DFT results

chalcopyrite AgGaS2(110), 5.9 Å slab
functional: LDA
surface energy: 0.56 J/m2

NaMnF4 [P2_1/c]
functional: PBE
shortest distance between two atoms: 1.853 Å

ordered Bi2PTe2.5Se0.5 [P3m1], neutral vacancy on the Te sublattice (site 2 of 5), 36-atom supercell, elemental reference states
functional: PET-OMAD-S (machine-learned potential)
defect formation energy: 1.02 eV

ordered In0.5Al0.5Sb [R3m], neutral vacancy on the In sublattice, calculated in a cell of 28 atoms
functional: PBEsol
calculated widest gap near the Fermi level: 0.283 eV
calculated gap between filled and empty levels: 0.000 eV

WSSe [P-3m1], 2D form, 4-layer
functional: rev-vdW-DF2
electron affinity: 3.84 eV

ordered AlAs0.5Sb0.5(11-20) [R3m], 10.6 Å slab
functional: HSE06@PBE
ionization energy: 5.29 eV

MgIn2 [C2/m], neutral Mg-on-In antisite defect, 27-atom supercell, In-rich conditions
functional: r2SCAN+rVV10
remark: doubtful: it includes the strain energy of another functional's geometry
defect formation energy: 0.17 eV

ordered SnS1.5Se0.5 [Ima2], neutral native S interstitial, 24-atom supercell, elemental reference states
functional: PBE
defect formation energy: 1.02 eV

niggliite (PtSn), (10-10) facet, 3.6 Å slab
functional: WC
remark: doubtful: it includes the strain energy of another functional's geometry
surface energy: 1.14 J/m2

trigonal GeSb2Te4(10-11), 7.5 Å slab
functional: r2SCAN
remark: doubtful: it includes the strain energy of another functional's geometry
surface energy: 0.21 J/m2

Hf3CN2 [C2/c], O substitutional on N (site 1 of 2), 1 out of 12
functional: PBE
density of states within about 0.4 eV of the Fermi level: 0.240 states/eV per atom

ZnSnCTe(11-20) [R3m], 3.8 Å slab
functional: PBEsol
calculated smallest direct gap: 1.433 eV

Fe3CoB2 [Fmm2], (110) surface, 3.5 Å film
functional: LDA
net moment: 1.15 μB/atom

InSb(110), 6.9 Å slab
functional: r2SCAN
electron affinity: 4.35 eV
experimental value: electron affinity 4.59 eV (single crystal, (110) face, photoelectric threshold minus gap)

ordered Sc0.6Al0.4N(100) [C2/m], 8.8 Å slab
functional: PBE
electron affinity: 2.75 eV

D023 ZrAl3(100), 10.0 Å slab
functional: r2SCAN
remark: doubtful: it includes the strain energy of another functional's geometry
surface energy: 1.81 J/m2

MnFe3Co4B4 [Amm2]
functional: PBEsol
volume: 8.5 Å³/atom

LuFeGaO4 [R3m], neutral H interstitial, calculated in a cell of 28 atoms
functional: PBE
largest shift of a host atom: 0.371 Å

RhPb2 [I4/mcm], (101) surface, 6.7 Å film
functional: r2SCAN
work function: 4.00 eV

Y2CoAgBi2(11-20) [R3m], 9.3 Å slab
functional: PBEsol
surface energy: 1.07 J/m2

InGa2As3 [I-4m2], Ti substitutional on In, 1 out of 5
functional: PBEsol
net spin moment of the cell: 0.926 μB
largest spin moment on one atom: 0.691 μB

IrCuAl4(11-20) [R-3m], 6.2 Å slab
functional: PBE
density of states within about 0.2 eV of the Fermi level: 0.523 states/eV per atom

VSeTe [P-3m1], 2D form, 2-layer
functional: PBE+D3(BJ)
net moment: 0.30 μB/atom

InAl2Sb3(11-20) [P3m1], 8.9 Å slab
functional: SCAN
ionization energy: 4.97 eV

Si3CGe2 [Cm], B substitutional on C (site 1 of 2), 1 out of 6
functional: GFN1-xTB (tight binding)
density of states within about 0.4 eV of the Fermi level: 0.141 states/eV per atom

ferroelectric orthorhombic HfO2
functional: AM05
calculated widest gap near the Fermi level: 4.274 eV
calculated gap between filled and empty levels: 4.274 eV
experimental value: HfO2 (monoclinic, P21/c): band gap 6.0 eV (approximate)

Mg16ScAl12 [I-43m], Sn substitutional on Mg (16-fold site), 1 out of 16
functional: PBEsol
substitution energy: 0.02 eV

Nb6AsP5 [Imm2], (010) surface, 15.1 Å film
functional: r2SCAN
density of states within about 0.2 eV of the Fermi level: 0.386 states/eV per atom

Al3As2Sb [I-4m2], neutral Al-on-Sb antisite defect, calculated in a cell of 54 atoms
functional: revTPSS
calculated widest gap near the Fermi level: 0.457 eV
calculated gap between filled and empty levels: 0.000 eV

ordered W0.5Mo0.5O3 [Pm]
functional: rev-vdW-DF2
volume: 12.7 Å³/atom

Ir3Rh(010) [C2/m], 4.1 Å slab
functional: PET-OMAD-S (machine-learned potential)
surface energy: 3.10 J/m2

TiTaAlC [P-3m1], Si substitutional on Al, 1 out of 8
functional: PBEsol
density of states within about 0.4 eV of the Fermi level: 0.324 states/eV per atom